As₈O₁₁ (space group P1, No. 1) by r2SCAN → calculated Kane parameter Ep for the transition across the lowest direct bandgap 0.07 eV
KGeSiH (space group C2/m, No. 12) by r2SCAN → calculated Kane parameter Ep for the transition across the lowest direct bandgap 0.21 eV, calculated blueshift of the optical absorption onset from the electronic band gap 0.31 eV
HgSr₂As₂ (space group Pmmn, No. 59) by r2SCAN+rVV10 → calculated Kane parameter Ep for the transition across the lowest direct bandgap 0.00 eV
Ag₂BaGeSe₄ (space group I222, No. 23) by r2SCAN+rVV10 → calculated Kane parameter Ep for the transition across the lowest direct bandgap 0.04 eV